{"formula": "chd(ads) → cyclo[CH₂CHCHCHCHCH](ads) + H(ads) on CH₂CHCH₂-precovered Ru(0001) (2.9 CH₂CHCH₂ per nm²)", "case": "1.02 nm² cell, chd: 1,3-cyclohexadiene", "xc": "optB88-vdW//rev-vdW-DF2", "remark": "the same calculation in rev-vdW-DF2 missed its lab check on clean surfaces' barriers", "activation barrier from the adsorbed reactant [eV]": 0.29, "energy of the transition state less that on the clean surface, both relative to the gas [eV]": 0.92}
{"formula": "dissociation of adsorbed SiCl₄ into adsorbed SiCl₃ and adsorbed Cl on the Si-terminated (011) surface of IrSi (b < a < c setting) precovered with 19.1 Ir per nm²", "case": "supercell area of 1.57 nm²", "xc": "r2SCAN+rVV10//rev-vdW-DF2", "remark": "the same calculation in rev-vdW-DF2 missed its lab check on clean surfaces' barriers; the surface itself rearranges", "activation barrier from the adsorbed reactant [eV]": 0.24}
{"formula": "CHCHCH* → C₂H₂* + CH* on Ir(100)", "xc": "optB88-vdW//rev-vdW-DF2", "remark": "the same calculation in rev-vdW-DF2 missed its lab check", "activation barrier from the adsorbed reactant [eV]": 1.00}
{"formula": "reaction Co(acac)3* → Co(CH3C(O)CHC(CH2)O)(acac)2* + H* on Si-terminated CoSi2(111) precovered with 6.1 Co per nm²", "case": "1.49 nm² cell, acac: acetylacetonate", "xc": "optB88-vdW//rev-vdW-DF2", "remark": "the same calculation in rev-vdW-DF2 missed its lab check on clean surfaces' barriers; the barrier may be too high, as the path starts above the reactants' lowest state", "activation barrier from the adsorbed reactant [eV]": 0.69, "energy of the transition state relative to the gas-phase reactant [eV]": -1.69, "energy of the transition state less that on the clean surface, both relative to the gas [eV]": -1.66}
{"formula": "splitting of surface-bound AlH(N(CH₃)₃) into surface-bound AlH and N(CH₃)₃ fragments on the Al-terminated (101̄1) face of Ni₂Al₃", "xc": "rev-vdW-DF2", "remark": "this method missed its lab check", "activation barrier from the adsorbed reactant [eV]": 0.68}
{"formula": "the reaction Al(CH3CH(CH2)CH3)3F* → Al(CH3CH(CH2)CH3)3* + F* on Al/Ru-terminated RuAl(110)", "xc": "optB88-vdW//rev-vdW-DF2", "remark": "the same calculation in rev-vdW-DF2 missed its lab check", "activation barrier from the adsorbed reactant [eV]": 0.71}
{"formula": "reaction CH* → C* + H* on Si-terminated tetragonal WSi2(112) precovered with 4.8 F per nm²", "case": "supercell area of 1.24 nm²", "xc": "rev-vdW-DF2", "remark": "this method missed its lab check on clean surfaces' barriers; the surface itself rearranges", "activation barrier from the adsorbed reactant [eV]": 1.79, "reverse activation barrier from the separately adsorbed products [eV]": 0.65, "energy of the transition state less that on the clean surface, both relative to the gas [eV]": -0.03}
{"formula": "H-transfer step from adsorbed NH₂NH to the Rh(100) surface, NH₂NH* → NHNH* + H*", "xc": "rev-vdW-DF2", "remark": "this method missed its lab check", "activation barrier from the adsorbed reactant [eV]": 0.62}
{"formula": "the reaction SiH2I2* → SiH2I* + I* on Co/Si-terminated CoSi(100) precovered with 8.5 Cl per nm²", "case": "1.17 nm² cell", "xc": "rev-vdW-DF2", "remark": "this method missed its lab check on clean surfaces' barriers; the surface itself rearranges; it may split as it lands; the saddle has no imaginary mode on a rigid slab; the layer rearranges into a higher form than its reference, and a lower one may exist; the barrier may be too low, as DFT didn't follow the whole path", "activation barrier from the adsorbed reactant [eV]": 2.29}
{"formula": "CH₃CH(CH₃)NCCH₃(ads) → CH₃C(CH₃)NCCH₃(ads) + H(ads) on Al-terminated NiAl(100)", "xc": "optB88-vdW//rev-vdW-DF2", "remark": "the same calculation in rev-vdW-DF2 missed its lab check", "activation barrier from the adsorbed reactant [eV]": 0.91}
{"formula": "reaction Ni(CH2CHCH2)(Cp)* → Ni(CH2CHCH2)* + (Cp)* on Ni/Si-terminated NiSi(111) precovered with 5.2 Cl per nm²", "case": "supercell area of 1.16 nm²", "xc": "r2SCAN+rVV10//rev-vdW-DF2", "remark": "the same calculation in rev-vdW-DF2 missed its lab check on clean surfaces' barriers; the saddle has no imaginary mode on a rigid slab; the layer rearranges into a higher form than its reference, and a lower one may exist; the search may have missed a lower arrangement of the layer; DFT didn't follow the whole path", "activation barrier from the adsorbed reactant [eV]": 0.56, "energy of the transition state relative to the gas-phase reactant [eV]": -0.17}
{"formula": "cyclo[C(CH₃)CH₂CH₂CH₂CH]* + * → cyclo[C(CH₃)CH₂CH₂CHCH]* + H* on HfN(100) (Hf/N-terminated)", "xc": "optB88-vdW//rev-vdW-DF2", "remark": "the same calculation in rev-vdW-DF2 missed its lab check", "activation barrier from the adsorbed reactant [eV]": 0.82, "energy of the transition state relative to the gas-phase reactant [eV]": -0.42}
{"formula": "Ta(CH₃O)₄(NH)* dissociation into Ta(CH₃O)₄* + NH* on the nitrogen-terminated (101̄1) surface of ε-TaN", "xc": "optB88-vdW//rev-vdW-DF2", "remark": "the same calculation in rev-vdW-DF2 missed its lab check", "activation barrier from the adsorbed reactant [eV]": 0.28}
{"formula": "surface reaction MoO₂Cl₂_ad → MoOCl₂_ad + O_ad on Si-terminated MoSi₂(112) (tetragonal phase) in the presence of 5.6 coadsorbed I per nm²", "case": "supercell area of 1.24 nm²", "xc": "rev-vdW-DF2", "remark": "this method missed its lab check on clean surfaces' barriers; the surface itself rearranges; the layer rearranges into a higher form than its reference, and a lower one may exist; the search may have missed a lower arrangement of the layer", "activation barrier from the adsorbed reactant [eV]": 0.59, "energy of the transition state relative to the gas-phase reactant [eV]": -1.09, "energy of the transition state less that on the clean surface, both relative to the gas [eV]": 1.48}
{"formula": "dissociation of adsorbed MoO₂Br₂ into adsorbed MoOBr₂ and O on NH-precovered Mo(110) (10.7 NH per nm²)", "case": "supercell area of 1.12 nm²", "xc": "r2SCAN+rVV10//rev-vdW-DF2", "remark": "the same calculation in rev-vdW-DF2 missed its lab check on clean surfaces' barriers; the layer rearranges into a higher form than its reference, and a lower one may exist; the barrier may be far too high, as the path may not begin at the reactant's lowest pose", "activation barrier from the adsorbed reactant [eV]": 1.13}
{"formula": "AlBrCl–Cl bond-breaking step AlBrCl₂* → AlBrCl* + Cl* on Al-terminated D023-ZrAl₃(110)", "xc": "optB88-vdW//rev-vdW-DF2", "remark": "the same calculation in rev-vdW-DF2 missed its lab check", "activation barrier from the adsorbed reactant [eV]": 0.13, "energy of the transition state relative to the gas-phase reactant [eV]": -2.12}
{"formula": "the reaction Mo((CH3)3CN)2(N(CH3)2)2* → Mo((CH3)3CN)2(CH3NCH2)(N(CH3)2)* + H* on Si-terminated Mo3Si(110)", "xc": "RPBE//rev-vdW-DF2", "remark": "the reactant is unbound in this method, so this means little", "activation barrier from the adsorbed reactant [eV]": 0.63}
{"formula": "reaction cyclo[CH2CHCHCHCHCH]* → C6H6* + H* on Si/Ti-terminated C54-TiSi2(131) (axes a < b < c)", "xc": "r2SCAN+rVV10//rev-vdW-DF2", "remark": "the same calculation in rev-vdW-DF2 missed its lab check", "activation barrier from the adsorbed reactant [eV]": 0.84}
{"formula": "the reaction Cu(hfac)(cod)* → Cu(hfac)* + cod* on Al-terminated θ-CuAl2(001) precovered with 3.8 C2H5 per nm²", "case": "1.83 nm² cell, cod: 1,5-cyclooctadiene, hfac: hexafluoroacetylacetonate", "xc": "optB88-vdW//rev-vdW-DF2", "remark": "the same calculation in rev-vdW-DF2 missed its lab check on clean surfaces' barriers; the layer rearranges into a higher form than its reference, and a lower one may exist; an adsorbed state may be short-lived; it may split as it lands; the surface itself rearranges; further bonds break past the saddle", "activation barrier from the adsorbed reactant [eV]": 0.38}
{"formula": "SiIN(C(CH₃)(NCH₃))(CH₃)(ads) → SiN(C(CH₃)(NCH₃))(CH₃)(ads) + I(ads) on ScSi(010) with Sc/Si termination (axes c < a < b)", "xc": "optB88-vdW//rev-vdW-DF2", "remark": "the same calculation in rev-vdW-DF2 missed its lab check", "activation barrier from the adsorbed reactant [eV]": 0.00}
{"formula": "reaction Al(iPr-amd)I* → AlI* + iPr-amd* on Al/Cu-terminated η2-CuAl(001) (axes b < c < a)", "case": "iPr-amd: N,N'-diisopropylacetamidinate", "xc": "optB88-vdW//rev-vdW-DF2", "remark": "the same calculation in rev-vdW-DF2 missed its lab check", "activation barrier from the adsorbed reactant [eV]": 1.15}
{"formula": "the reaction RhF5* → RhF4* + F* on Si-terminated MnP-type RhSi(011) (axes b < a < c) precovered with 7.6 F per nm²", "case": "1.58 nm² cell", "xc": "RPBE//rev-vdW-DF2", "remark": "the surface itself rearranges; the layer rearranges into a higher form than its reference, and a lower one may exist; an adsorbed state may be short-lived; the search may have missed a lower arrangement of the layer", "activation barrier from the adsorbed reactant [eV]": 0.09}